According to r2SCAN+rVV10, a Si dangling bond back-bonded to three C atoms near the interface of SiO₂ on the polar faces of 4H-SiC (model 3) (0.6 Å into the 4H-SiC from interface 1, the Si face, (0001), of 4H-SiC against SiO2, total charge 0, reaction: Si• + HCl → Si-Cl + H) (remark: one path at one site in one model; not checked against measurements) has a total-energy change from separated reactants to separated products of -0.20 eV.